First-principles data

DFT (r2SCAN) gives hexagonal Ta$_4$PdS$_8$ in #194 a magnetic moment per atom of 0.09 μB per atom.
DFT (r2SCAN) predicts that rhombohedral ReWLa$_2$N$_6$ in #148 has a magnetic moment per atom of 0.00 μB per atom.
r2SCAN+rVV10 predicts that tetragonal HfZnTe in #129 has a magnetic moment per atom of 0.08 μB per atom.
r2SCAN+U predicts that monoclinic Ta$_3$HfCu$_3$O$_{11}$ in #15 has a magnetic moment per atom of 0.00 μB per atom.
DFT (r2SCAN) predicts that hexagonal Mn$_6$Si$_2$B in #189 has a magnetic moment per atom of 1.97 μB per atom.
r2SCAN+rVV10 predicts that hexagonal Zr$_4$CsN$_5$ in #187 has a magnetic moment per atom of 0.00 μB per atom.
DFT-PBEsol predicts that monoclinic W$_2$Ti$_7$C$_6$Sb$_2$ in #12 has a magnetic moment per atom of 0.00 μB per atom.
DFT (r2SCAN) gives tetragonal Sc$_2$Nd$_2$BaO$_7$ in #136 (remark: 4f moments left out) a magnetic moment per atom of 0.00 μB per atom.
r2SCAN+rVV10 predicts that GaMo3Te3 in P-3 has a magnetic moment per atom of 0.00 μB per atom.
r2SCAN+rVV10 predicts that orthorhombic Al$_4$LiSb$_4$Br in #31 has a magnetic moment per atom of 0.00 μB per atom.
DFT (r2SCAN) gives Cu2AlS3 in Cc a magnetic moment per atom of 0.00 μB per atom.
DFT (r2SCAN) predicts that orthorhombic Cu$_3$CsO$_4$ in #65 has a magnetic moment per atom of 0.00 μB per atom.